Calculated properties

Cs2PbCrCl6 (space group Fm-3m), no spin by PBEsol → unit-cell parameter a 10.36 angstrom, ρ_calc 4.412 g cm⁻³, mean nearest-neighbor separation 2.664 angstrom
Au2CuAgIn4Te8 (space group Amm2), +1% biaxial strain in the (001) plane by r2SCAN → unit-cell parameter a 9.114 angstrom, b-axis lattice constant 9.131 angstrom, lattice parameter c 12.65 angstrom, ρ_calc 6.450 g cm⁻³, mean nearest-neighbor separation 2.723 angstrom, shortest bond length from Ag to its first coordination sphere 2.762 angstrom
IrCo₂Ni₈ (space group C2/m), uniaxial strain ∥ [010]: -2% by PBEsol → unit-cell parameter a 12.77 angstrom, b-axis lattice constant 3.423 angstrom, lattice parameter c 5.586 angstrom, ρ_calc 10.98 g cm⁻³, mean nearest-neighbor separation 2.435 angstrom, shortest bond length from Ni to its first coordination sphere 2.425 angstrom
Mn2FeGa3 (space group P4/mmm) by r2SCAN → unit-cell parameter a 2.679 angstrom, lattice parameter c 22.45 angstrom, ρ_calc 7.725 g cm⁻³, mean nearest-neighbor separation 2.657 angstrom
Be₂CuScTe₄ (space group Fmm2) by HSE06 (remark: doubtful: a label or description may not fit the structure that was computed) → unit-cell parameter a 8.206 angstrom, b-axis lattice constant 8.207 angstrom
Ga2GeTe (space group Fdd2), I-42d order by r2SCAN → unit-cell parameter a 8.433 angstrom, b-axis lattice constant 8.436 angstrom, lattice parameter c 11.93 angstrom, ρ_calc 5.315 g cm⁻³, mean nearest-neighbor separation 2.516 angstrom
Lu₆O₃N₂ (space group C2/m), (100) in-plane biaxial strain of +0.75% by r2SCAN → unit-cell parameter a 5.755 angstrom, b-axis lattice constant 10.06 angstrom, lattice parameter c 5.809 angstrom, ρ_calc 11.81 g cm⁻³, mean nearest-neighbor separation 2.309 angstrom, shortest bond length from Lu to its first coordination sphere 2.293 angstrom
geikielite (MgTiO3) (space group R-3), -1.5% uniaxial strain along [0001] by HSE06 → unit-cell parameter a 5.057 angstrom, lattice parameter c 13.66 angstrom, ρ_calc 3.957 g cm⁻³, mean nearest-neighbor separation 1.897 angstrom, shortest bond length from Ti to its first coordination sphere 1.861 angstrom, first-shell Ti bond distance (max.) 2.081 angstrom [experiment: unstrained MgTiO3 (geikielite, R-3): a = 5.054, c = 13.905 Å (powder, 298 K, after cooling from 890 C, X-ray diffraction), density 3.895 g/cm³]
ordered Ta₀.₅Nb₀.₅Pd₂ (space group Cmmm), (001) in-plane biaxial strain of -1% by r2SCAN → unit-cell parameter a 4.705 angstrom, b-axis lattice constant 8.333 angstrom, lattice parameter c 4.786 angstrom, ρ_calc 12.38 g cm⁻³, mean nearest-neighbor separation 2.718 angstrom, shortest bond length from Nb to its first coordination sphere 2.717 angstrom
Zr₅Ge₃ (space group P6₃/mcm), (0001) in-plane biaxial strain of +2% by r2SCAN → unit-cell parameter a 8.239 angstrom, lattice parameter c 5.574 angstrom, ρ_calc 6.831 g cm⁻³, mean nearest-neighbor separation 2.798 angstrom, shortest bond length from Zr to its first coordination sphere 2.787 angstrom, first-shell Zr bond distance (max.) 3.656 angstrom [experiment: unstrained Zr5Ge3 (D8_8, P63/mcm): a = 8.01 Å; unstrained Zr5Ge3 (Mn5Si3 type, P63/mcm): density 7.29 g/cm³ (x-ray density)]
Pb₂CdSSe₂ (space group I4mm) by r2SCAN → unit-cell parameter a 4.247 angstrom, lattice parameter c 17.70 angstrom, ρ_calc 7.459 g cm⁻³, mean nearest-neighbor separation 2.796 angstrom
La₂Au₂CuPt₃ (space group Cm), (001) in-plane biaxial strain of -1.2% by r2SCAN → unit-cell parameter a 10.71 angstrom, b-axis lattice constant 4.295 angstrom, lattice parameter c 7.064 angstrom, ρ_calc 13.50 g cm⁻³, mean nearest-neighbor separation 2.718 angstrom, shortest bond length from Pt to its first coordination sphere 2.512 angstrom
ordered Sn₀.₅Ge₀.₅ (space group P6̄m2) by PBEsol → unit-cell parameter a 4.306 angstrom, lattice parameter c 7.105 angstrom, ρ_calc 5.571 g cm⁻³, mean nearest-neighbor separation 2.559 angstrom
PdNi₂InSb (space group P3m1), (0001) in-plane biaxial strain of +3% by r2SCAN → unit-cell parameter a 4.326 angstrom, lattice parameter c 5.260 angstrom, ρ_calc 8.968 g cm⁻³, mean nearest-neighbor separation 2.557 angstrom, shortest bond length from In to its first coordination sphere 2.599 angstrom, first-shell In bond distance (max.) 2.861 angstrom
Ta₂NbWSe₈ (space group Pmm2) by r2SCAN+rVV10 → unit-cell parameter a 3.419 angstrom, b-axis lattice constant 13.01 angstrom, lattice parameter c 5.943 angstrom, ρ_calc 7.979 g cm⁻³, mean nearest-neighbor separation 2.569 angstrom
PtSSe (space group P3m1), uniaxial strain ∥ [112̄0]: +0.5% by r2SCAN+D3(BJ) → unit-cell parameter a 3.637 angstrom, lattice parameter c 20.68 angstrom, ρ_calc 8.557 g cm⁻³, mean nearest-neighbor separation 2.444 angstrom, shortest bond length from S to its first coordination sphere 2.406 angstrom, first-shell S bond distance (max.) 2.421 angstrom